Computed values

an O vacancy near the Al2O3/As-terminated In0.5Ga0.5As(001) interface (1.3 Å into the amorphous Al2O3 from interface 2, the lower As-terminated (001) face of In0.5Ga0.5As against Al2O3, at a site bonded to 3 Al) was studied in DFT (r2SCAN) (remark: one site in one model; shallow levels aren't counted; includes a wider rearrangement of the stack; a lower structure may be missing), where its stable charge state at the VBM of In0.5Ga0.5As equals 2 e and its equilibrium charge state with EF at the conduction band edge of In0.5Ga0.5As equals 0.00 e.